Q: What does GGA-PBE give for monoclinic Li2Au3Cl6 (lithium gold chloride) (C2/m, No. 12) (external pressure of 1.5 GPa) (remark: doubtful)?
A: The density of states within about 0.4 eV of the Fermi level is 0.377 states/eV per atom.

Q: What does LDA give for hexagonal intermetallic Ni2AgIn (P-6m2, No. 187)?
A: The density of states within about 0.4 eV of the Fermi level is 0.735 states/eV per atom.

Task: estimate the MS2 result for orthorhombic intermetallic Mg14ZrSn (Amm2, No. 38).
Answer: density of states within about 0.4 eV of the Fermi level 0.482 states/eV per atom

Task: estimate the PBE+D3(BJ) result for MoSnS3Se (P3m1).
Answer: density of states within about 0.4 eV of the Fermi level 0.172 states/eV per atom

Task: estimate the SCAN result for trigonal CGe2 (P3m1, No. 156) (external pressure of 2 GPa).
Answer: density of states within about 0.4 eV of the Fermi level 0.143 states/eV per atom

Q: What does GGA-PBEsol give for orthorhombic intermetallic CoAuAg2 (Pmm2, No. 25) (NSP calculation) (remark: doubtful)?
A: The density of states within about 0.4 eV of the Fermi level is 1.181 states/eV per atom.

Task: estimate the GGA-PBEsol result for orthorhombic LiTiWO5 (lithium titanium tungsten oxide) (Amm2, No. 38) (remark: doubtful).
Answer: density of states within about 0.4 eV of the Fermi level 0.299 states/eV per atom

Task: estimate the PBE+D3(BJ) result for orthorhombic TaMo3S8 (tantalum molybdenum sulfide) (Imm2, No. 44) (-0.5% axial strain in the [001] direction) (remark: doubtful).
Answer: density of states within about 0.4 eV of the Fermi level 0.230 states/eV per atom

Task: estimate the GGA-PBE result for monoclinic WTiV2O8 (tungsten titanium vanadium oxide) (Pm, No. 6) (shear strain of +5.4% between the [010] and [001] directions).
Answer: density of states within about 0.4 eV of the Fermi level 0.387 states/eV per atom, spin polarisation near the Fermi level 69.64 %, largest spin moment on one atom 1.544 μB, energy relative to the unstrained cell 10.16 meV/atom and shear stress 5.613 GPa

Task: estimate the GGA-PBE result for trigonal MoWN2 (molybdenum tungsten nitride) (P3m1, No. 156) (under biaxial strain of -0.5% in the (10-10) plane).
Answer: density of states within about 0.4 eV of the Fermi level 0.452 states/eV per atom, energy relative to the unstrained cell 1.215 meV/atom and mean in-plane stress, positive in tension -3.824 GPa

Q: What does PBE+D3(BJ) give for monoclinic NbS7SeW3 (Cm, No. 8) (+2% axial strain in the [100] direction)?
A: The density of states within about 0.4 eV of the Fermi level is 0.240 states/eV per atom, the energy relative to the unstrained cell is 1.096 meV/atom and the uniaxial stress, positive in tension is 1.093 GPa.

Task: estimate the WC result for TiSn3S4Se4 (C2/m).
Answer: density of states within about 0.4 eV of the Fermi level 0.315 states/eV per atom

Task: estimate the WC result for hexagonal intermetallic BaSrAu10 (P6/mmm, No. 191) (-0.8% axial strain in the [0001] direction).
Answer: density of states within about 0.4 eV of the Fermi level 0.368 states/eV per atom

Q: What does GGA-PBEsol give for Mn2Zr Laves phase?
A: The density of states within about 0.4 eV of the Fermi level is 1.272 states/eV per atom, the spin polarisation near the Fermi level is 13.64 % and the largest spin moment on one atom is 0.866 μB.

Task: estimate the GGA-PBEsol result for trigonal NbTi2W3N6 (niobium titanium tungsten nitride) (P3m1, No. 156) (external pressure of 5 GPa).
Answer: density of states within about 0.4 eV of the Fermi level 0.392 states/eV per atom

Task: estimate the r²SCAN+D3(BJ) result for trigonal IPSb2 (P3m1, No. 156) (external pressure of 4.5 GPa).
Answer: density of states within about 0.4 eV of the Fermi level 0.371 states/eV per atom

Task: estimate the GGA-PBE result for orthorhombic TiVO4 (titanium vanadium oxide) (Pnc2, No. 30).
Answer: density of states within about 0.4 eV of the Fermi level 0.404 states/eV per atom, spin polarisation near the Fermi level 97.35 % and largest spin moment on one atom 1.087 μB

Q: What does GGA-PBE give for monoclinic HfMo2N6Ti2Zr (Pm, No. 6) (+2% equibiaxial strain in (001), other strain components zero)?
A: The density of states within about 0.4 eV of the Fermi level is 0.370 states/eV per atom, the energy relative to the unstrained cell is 14.67 meV/atom and the mean in-plane stress, positive in tension is 10.77 GPa.

Task: estimate the GGA-PBEsol result for monoclinic Nb3WNi4Si4 (niobium tungsten nickel silicide) (Pm, No. 6) (under biaxial strain of -2.4% in the (001) plane).
Answer: density of states within about 0.4 eV of the Fermi level 0.580 states/eV per atom, energy relative to the unstrained cell 19.16 meV/atom and mean in-plane stress, positive in tension -9.757 GPa

Q: What does AM05 give for trigonal C2NbSi (P3m1, No. 156) (under uniaxial strain of +1.5% in the [1-100] direction, other dimensions fixed)?
A: The density of states within about 0.4 eV of the Fermi level is 0.409 states/eV per atom.

Q: What does GGA-PBE give for hexagonal HfWN2 (hafnium tungsten nitride) (P-6, No. 174) (under biaxial strain of +1.5% in the (0001) plane)?
A: The density of states within about 0.4 eV of the Fermi level is 0.167 states/eV per atom, the energy relative to the unstrained cell is 9.564 meV/atom and the mean in-plane stress, positive in tension is 8.790 GPa.

Task: estimate the r²SCAN result for hexagonal HfPSbTi (P-6m2, No. 187) (P3m1 chemical order, 5% hetero-pairs).
Answer: density of states within about 0.4 eV of the Fermi level 0.345 states/eV per atom and energy relative to the P63mc order 7.785 meV/atom

Task: estimate the GGA-PBE result for cubic CuInIr4O8 (copper indium iridium oxide) (F-43m, No. 216) (+2.4% axial strain in the [110] direction).
Answer: density of states within about 0.4 eV of the Fermi level 0.327 states/eV per atom, energy relative to the unstrained cell 2.112 meV/atom and uniaxial stress, positive in tension 2.418 GPa

Task: estimate the PBE+D3(BJ) result for Ge4S5Se3 (P3m1) (+2.4% shear strain between [1-100] and [0001]).
Answer: density of states within about 0.4 eV of the Fermi level 0.185 states/eV per atom, energy relative to the unstrained cell 0.391 meV/atom and shear stress 0.253 GPa

Q: What does LDA give for CrN (I4/mmm)?
A: The density of states within about 0.4 eV of the Fermi level is 0.820 states/eV per atom and the largest spin moment on one atom is 2.269 μB.
Experiment gives CrN (phase not stated) an ordered moment of 2.4 μB (for Cr, 77 K).

Task: estimate the GGA-PBEsol result for LuLa4Sc3Si4 (C2/m) (+1% uniaxial strain along [001]).
Answer: density of states within about 0.4 eV of the Fermi level 1.093 states/eV per atom, energy relative to the unstrained cell 0.818 meV/atom and uniaxial stress, positive in tension 1.132 GPa

Task: estimate the GGA-PBE result for orthorhombic HfMoCo2Si2 (hafnium molybdenum cobalt silicide) (Pmc2_1, No. 26) (under biaxial strain of -1.5% in the (001) plane).
Answer: density of states within about 0.4 eV of the Fermi level 0.553 states/eV per atom, energy relative to the unstrained cell 7.480 meV/atom and mean in-plane stress, positive in tension -5.971 GPa

Q: What does TPSS give for orthorhombic Cr2MoO9 (chromium molybdenum oxide) (Cmmm, No. 65)?
A: The density of states within about 0.4 eV of the Fermi level is 0.363 states/eV per atom.

Task: estimate the GGA-PBEsol result for Co3NiSi8 (Pm-3m) (+2.4% uniaxial strain along [001], other dimensions held).
Answer: density of states within about 0.4 eV of the Fermi level 0.316 states/eV per atom

Task: estimate the GGA-PBEsol result for trigonal TiMoN2 (titanium molybdenum nitride) (P-3m1, No. 164).
Answer: density of states within about 0.4 eV of the Fermi level 0.515 states/eV per atom, spin polarisation near the Fermi level -1.18 % and largest spin moment on one atom 0.358 μB

Task: estimate the GGA-PBE result for orthorhombic NbW2MoS8 (niobium tungsten molybdenum sulfide) (Pmm2, No. 25) (under biaxial strain of -2% in the (010) plane) (remark: doubtful).
Answer: density of states within about 0.4 eV of the Fermi level 0.237 states/eV per atom

Task: estimate the GGA-PBE result for orthorhombic intermetallic TiTaNbCo9 (Amm2, No. 38) (-4.5% axial strain in the [001] direction) (remark: doubtful: the average over energy may be far from the value at the Fermi level itself, and can even change the other way).
Answer: density of states within about 0.4 eV of the Fermi level 1.171 states/eV per atom